At the PBEsol level, the band of the O-H stretch of OH bonded to Si (one mode per cell) at the reacting site before the step O-SiH3* + H2O → O-SiH2(OH)* + H2 (earlier: SiH3(NiPr2) binds at O-H and loses NiPr2 as HNiPr2) on SiO2(101) (α-cristobalite, 4.9 single silanols/nm²) (supercell cross-section 1.6 nm²) shows a mean length of the stretching bonds of 0.979 Å.

According to rev-vdW-DF2, the band of the O-C stretch of CH3 bonded to O (the lower in wavenumber of 2 such; 2 modes per cell) at the reacting site after the step O-H* + Hf(OMe)4 → O-Hf(OMe)3* + MeOH on OH-terminated α-Al2O3(0001) with 15.3 bridging OH nm⁻² (supercell cross-section 1.4 nm²) (remark: the product may have lower forms) has a mean length of the stretching bonds of 1.411 Å.

At the PBEsol level, the band of the C-C stretch of CH bonded to two C (mixed with the bend of CH bonded to two C; skeletal bend at CH bonded to two C; the 3rd highest in wavenumber of 3 such; one mode per cell) at the reacting site after the step OH* + aniline → NHPh* + H2O on hydroxyl-terminated monoclinic HfO2(-111) with 2.3 terminal and 2.3 bridged OH per nm² (supercell cross-section 1.3 nm²) (remark: the product may have lower forms) shows a mean length of the stretching bonds of 1.395 Å.

At the PBEsol level, the band of the Ge-Si stretch of SiH3 bonded to Ge (2 modes per cell) at the reacting site after the step Si2H6(g) → SiH3* + SiH3* (at the two atoms of one dimer (bare Ge and bare Ge)) on otherwise H-covered Ge(001)-2×1 (2.6 nm² cell) (remark: the product may have lower forms) shows a mean length of the stretching bonds of 2.383 Å.

According to PBEsol, the band of the antisymmetric N-C stretch of CH3 bonded to N (mixed with the skeletal bend at Si bonded to N and three Si; rock of CH3 bonded to N; one mode per cell) at the reacting site after the step SiMe3(NMe2) → SiMe3* + NMe2* on Si(100)-p(2×2) (clean, buckled dimers) (supercell cross-section 1.2 nm²) (remark: the product may have lower forms) has a mean length of the stretching bonds of 1.445 Å.

According to r2SCAN+rVV10, the band of the Al-N stretch of NH2 bonded to Al (mixed with the motion of the slab's own bonds; the lower in wavenumber of 2 such; 2 modes per cell) at the reacting site before the step N-H* + MoO2Cl2 → N-MoO2Cl* + HCl on AlN(10-10), with one NH2 on each top Al and one H on each top N (0.9 nm² cell) has a mean length of the stretching bonds of 1.829 Å, a Cartesian force constant between the bond's two atoms (along the bond) of 15.4 eV/Å² and a share of the named motion in the band of 67 %.

According to rev-vdW-DF2, the band of the antisymmetric N-H stretch of hydrogen-bonded NH2 bonded to Si (one mode per cell) at the reacting site before the step N-MoF5* + N2H4 → N-MoF4(NHNH2)* + HF (earlier: MoF6 binds at N-H and loses F as HF; one surface proton had also moved) on β-Si3N4(0001) surface terminated with 6.0 NH2 and 6.0 NH per nm² (supercell cross-section 1.5 nm²) has a mean length of the stretching bonds of 1.022 Å.

According to PBEsol, the band of the O-H stretch of OH bonded to two Ta (the higher in wavenumber of 2 such; one mode per cell) on amorphous Ta2O5 with 4.7 OH per nm² (1.3 nm² cell) (remark: one small patch, and a learned potential made the glass) has a mean length of the stretching bonds of 0.971 Å.

According to rev-vdW-DF2, the band of the Si-H stretch of SiH bonded to two Ge and Si (one mode per cell) at the reacting site before the step Si-H* + MoO2Cl2 → Si-MoO2Cl* + HCl on Si0.5Ge0.5(100)-(2×1) with the single dangling bond of every dimer atom passivated by H (supercell cross-section 1.2 nm²) (remark: one random arrangement of the alloy) has a mean length of the stretching bonds of 1.506 Å.